First-principles data

When TiScSb in P4/nmm (ion: Ti, by: vacancy, directions: 1) is calculated with r2SCAN+rVV10 (on a learned potential's structures, which DFT didn't relax again where its forces were small, with any size correction from that potential's own relaxations), the E_m(V_Ti) along the lowest-barrier path is 0.97 eV.